formula; space group; case; theory; result; experimental value
Zn3Cd2O5; No. 36; -; DFT-r2SCAN; cell volume per atom 13 A^3/atom; -
Cr2Nb2C3; No. 166; -; DFT-r2SCAN; "mass per unit volume 6.94 g/cm³; energy relative to competing phases 12 meV/atom; energy of cohesion 6.45 eV/atom; electronic density of states at the Fermi level N(EF) 0.19 per eV per atom"; -
CuPI5; No. 143; -; r2SCAN+rVV10; heat of formation 0.0 eV/atom; -
Sc2S3; Fddd; -; DFT-HSE06; computed direct gap Eg^dir 1.95 eV; band gap 2.8 eV
MnThSiTe; No. 59; -; r2SCAN+rVV10; heat of formation -0.7 eV/atom; -
Fe2ScThC2; No. 115; -; DFT-r2SCAN; cell volume per atom 15 A^3/atom; -
VMg3O4; No. 221; -; DFT-HSE06; computed electronic band gap 2.9 eV; -
TiGe2O6; No. 15; -; DFT-HSE06; computed direct gap Eg^dir 5.20 eV; -
Al5Ga3Fe2; No. 42; -; DFT-r2SCAN; total magnetic moment per atom 0.0 Bohr magnetons per atom; -
AlPtY2; No. 38; -; DFT-r2SCAN; "shear elastic modulus 22 GPa; elastic modulus (E) 60 GPa"; -
TaFe2Rh; P4/mmm; -; DFT-r2SCAN; heat of formation -0.2 eV/atom; -
TcLaNa14Si4O20; No. 82; start: HSE06; G0W0 from HSE06; minimum direct gap minus fundamental gap (G0W0 on HSE06) 0.00 eV; -
Ta5ZrC2; No. 12; -; DFT-r2SCAN; cell volume per atom 16 A^3/atom; -
VSe5; No. 20; -; r2SCAN+rVV10; total magnetic moment per atom 0.0 Bohr magnetons per atom; -
AlPtSc2; No. 123; (1 1 0)-oriented surface; DFT-r2SCAN; specific surface energy 1.4 J/m2; -
Ta2EuS6; No. 162; -; DFT-r2SCAN; total magnetic moment per atom 0.8 Bohr magnetons per atom; -